{"formula": "ZrSnSe2Te2", "sg": "P2/m", "case": "same cell size and shape as TiSnSe2Te2", "xc": "PBEsol+SOC", "electronic DOS in a window of about ±0.2 eV centered on the Fermi energy [states/eV per atom]": 0.463}
{"formula": "RuCl2F6", "sg": "R-3", "xc": "rev-vdW-DF2", "remark": "doubtful: the average over energy may be far from the value at the Fermi level itself, and can even change the other way", "electronic DOS in a window of about ±0.2 eV centered on the Fermi energy [states/eV per atom]": 0.755}
{"formula": "RbPtF6", "sg": "R-3m", "xc": "DFT-LDA", "electronic DOS in a window of about ±0.2 eV centered on the Fermi energy [states/eV per atom]": 1.423}
{"formula": "W2Mo2CrC5", "sg": "Amm2", "case": "-1.5% biaxial strain parallel to (001)", "xc": "DFT-LDA", "electronic DOS in a window of about ±0.2 eV centered on the Fermi energy [states/eV per atom]": 0.212}
{"formula": "Cu3AsS2Se2", "sg": "Fmm2", "case": "+2.4% biaxial strain parallel to (100)", "xc": "DFT-LDA", "electronic DOS in a window of about ±0.2 eV centered on the Fermi energy [states/eV per atom]": 0.335}
{"formula": "Ni2In", "sg": "Cmcm", "case": "ε_[100] = +1.5%, uniaxial", "xc": "DFT-LDA", "electronic DOS in a window of about ±0.2 eV centered on the Fermi energy [states/eV per atom]": 0.713}
{"formula": "NbTe", "sg": "P63/mmc", "case": "+2% biaxial strain parallel to (11-20)", "xc": "WC", "electronic DOS in a window of about ±0.2 eV centered on the Fermi energy [states/eV per atom]": 0.616, "⟨vF⟩ [10⁵ m/s]": 3.386, "E_strained − E_unstrained [meV atom⁻¹]": 9.045, "average in-plane stress (tensile positive) [GPa]": 2.769}
{"formula": "MgTaOs2", "sg": "P4/mmm", "xc": "PBEsol+SOC", "electronic DOS in a window of about ±0.2 eV centered on the Fermi energy [states/eV per atom]": 0.662, "⟨vF⟩ [10⁵ m/s]": 3.877, "Hill-averaged shear modulus GH [GPa]": 108.5, "Hill-averaged Young's modulus [GPa]": 277.6, "C11 [GPa]": 362.8, "C12 [GPa]": 171.2}
{"formula": "V2Rh3Pt", "sg": "Cmmm", "xc": "MS-B86bl", "electronic DOS in a window of about ±0.2 eV centered on the Fermi energy [states/eV per atom]": 0.919}
{"formula": "Sc5Co4Pb", "sg": "P4/mmm", "xc": "vdW-DF-cx", "electronic DOS in a window of about ±0.2 eV centered on the Fermi energy [states/eV per atom]": 0.521, "spin polarization near the Fermi level [%]": 7.13, "maximum local spin moment [Bohr magnetons]": 0.351}
{"formula": "Rh3IrAl4", "sg": "P4/mmm", "case": "+2% biaxial strain in the (110) plane", "xc": "LAK", "electronic DOS in a window of about ±0.2 eV centered on the Fermi energy [states/eV per atom]": 0.297, "E_strained − E_unstrained [meV atom⁻¹]": 12.51, "average in-plane stress (tensile positive) [GPa]": 7.113}
{"formula": "Zr4NiGaN2", "sg": "P-6m2", "xc": "LAK", "electronic DOS in a window of about ±0.2 eV centered on the Fermi energy [states/eV per atom]": 0.693}
{"formula": "ScPt2Cd", "sg": "P4/mmm", "case": "on the lattice of ScPt2Zn", "xc": "r²SCAN", "electronic DOS in a window of about ±0.2 eV centered on the Fermi energy [states/eV per atom]": 0.247, "⟨vF⟩ [10⁵ m/s]": 8.173}
{"formula": "β-W", "case": "ε_[110] = -1%, uniaxial", "xc": "DFT-LDA", "remark": "doubtful", "electronic DOS in a window of about ±0.2 eV centered on the Fermi energy [states/eV per atom]": 0.372}
{"formula": "Pt7Pd", "sg": "Fm-3m", "case": "+0.75% biaxial strain in the (001) plane", "xc": "DFT-LDA", "electronic DOS in a window of about ±0.2 eV centered on the Fermi energy [states/eV per atom]": 1.919}
{"formula": "Hf3IrPdIn3", "sg": "P-6", "case": "-1% biaxial strain parallel to (11-20)", "xc": "r²SCAN", "electronic DOS in a window of about ±0.2 eV centered on the Fermi energy [states/eV per atom]": 0.371, "average in-plane stress (tensile positive) [GPa]": -2.054}
{"formula": "Mg4Rh2IrAu", "sg": "R-3m", "xc": "MS2", "electronic DOS in a window of about ±0.2 eV centered on the Fermi energy [states/eV per atom]": 0.369}
{"formula": "YPd5Al4", "sg": "P4/mmm", "case": "same cell size and shape as ScPd5Al4", "xc": "HSE03", "remark": "doubtful", "electronic DOS in a window of about ±0.2 eV centered on the Fermi energy [states/eV per atom]": 0.321}
{"formula": "Eu2AgAuAs2", "sg": "P-6m2", "case": "+1% uniaxial strain along [1-100]", "xc": "GGA-PBEsol", "electronic DOS in a window of about ±0.2 eV centered on the Fermi energy [states/eV per atom]": 1.383, "spin polarization near the Fermi level [%]": 97.02, "maximum local spin moment [Bohr magnetons]": 6.575, "E_strained − E_unstrained [meV atom⁻¹]": 0.698, "uniaxial stress (tension positive) [GPa]": 1.075}
{"formula": "IrCo2Ni2", "sg": "C2/m", "xc": "DFT-LDA", "electronic DOS in a window of about ±0.2 eV centered on the Fermi energy [states/eV per atom]": 1.456, "spin polarization near the Fermi level [%]": -30.96, "maximum local spin moment [Bohr magnetons]": 1.552}
{"formula": "Ti2MoSe2Te4", "sg": "P3m1", "xc": "r2SCAN-L", "electronic DOS in a window of about ±0.2 eV centered on the Fermi energy [states/eV per atom]": 0.472}
{"formula": "Ge2SiC", "sg": "R3m", "xc": "OFR2", "electronic DOS in a window of about ±0.2 eV centered on the Fermi energy [states/eV per atom]": 0.159}
{"formula": "TaTi5C4", "sg": "P3m1", "xc": "GGA-PBEsol", "electronic DOS in a window of about ±0.2 eV centered on the Fermi energy [states/eV per atom]": 0.544, "spin polarization near the Fermi level [%]": 9.47, "maximum local spin moment [Bohr magnetons]": 0.086}
{"formula": "PdCuSn4", "sg": "P4/mmm", "case": "ε_[001] = +0.75%, uniaxial", "xc": "GGA-PBEsol", "electronic DOS in a window of about ±0.2 eV centered on the Fermi energy [states/eV per atom]": 0.349, "E_strained − E_unstrained [meV atom⁻¹]": 0.277, "uniaxial stress (tension positive) [GPa]": 0.565}
{"formula": "Nb2Mo2AgCu3", "sg": "P4mm", "xc": "AM05", "electronic DOS in a window of about ±0.2 eV centered on the Fermi energy [states/eV per atom]": 0.801}
{"formula": "WAl2OF5", "sg": "I4mm", "case": "on the lattice of WTl2OF5", "xc": "SOGGA11", "remark": "doubtful: the average over energy may be far from the value at the Fermi level itself, and can even change the other way", "electronic DOS in a window of about ±0.2 eV centered on the Fermi energy [states/eV per atom]": 0.612}
{"formula": "UCoGa", "sg": "P-62m", "case": "+2.4% biaxial strain in the (0001) plane", "xc": "r²SCAN", "remark": "doubtful", "electronic DOS in a window of about ±0.2 eV centered on the Fermi energy [states/eV per atom]": 0.653, "spin polarization near the Fermi level [%]": 2.06, "maximum local spin moment [Bohr magnetons]": 1.842, "E_strained − E_unstrained [meV atom⁻¹]": 8.850, "average in-plane stress (tensile positive) [GPa]": 3.600}
{"formula": "Au2Ag2Ga", "sg": "P4/mbm", "case": "uniaxial [110] strain of -3%, laterally clamped", "xc": "r2SCAN+rVV10", "electronic DOS in a window of about ±0.2 eV centered on the Fermi energy [states/eV per atom]": 0.303}
{"formula": "CrMn2Fe", "sg": "Fm-3m", "xc": "GGA-PBEsol", "remark": "doubtful", "electronic DOS in a window of about ±0.2 eV centered on the Fermi energy [states/eV per atom]": 1.070, "⟨vF⟩ [10⁵ m/s]": 2.414, "spin polarization near the Fermi level [%]": 41.60, "maximum local spin moment [Bohr magnetons]": 1.940}
{"formula": "Ni3P2", "sg": "P-4m2", "xc": "MS0", "electronic DOS in a window of about ±0.2 eV centered on the Fermi energy [states/eV per atom]": 0.676}
{"formula": "NiAgBr6", "sg": "C2/m", "case": "same cell size and shape as PdAgBr6", "xc": "rev-vdW-DF2", "electronic DOS in a window of about ±0.2 eV centered on the Fermi energy [states/eV per atom]": 0.580}
{"formula": "V2GaC", "sg": "P63/mmc", "case": "+2.4% biaxial strain parallel to (10-10)", "xc": "vdW-DF3-opt1", "electronic DOS in a window of about ±0.2 eV centered on the Fermi energy [states/eV per atom]": 0.615}